DFT-HSE06 predicts that the (100) surface of ZnCoIr2 (I-4m2) (slab thickness = 5.5 Å) has an electronic DOS in a window of about ±0.2 eV centered on the Fermi energy of 0.369 states/eV per atom, a spin polarisation in the vicinity of the Fermi level of -39.62 % and a maximum local spin moment of 2.268 μB.

rVV10 gives a two-dimensional crystal of VTeSe4 (P-1) (2 monolayers) an electronic DOS in a window of about ±0.2 eV centered on the Fermi energy of 0.308 states/eV per atom.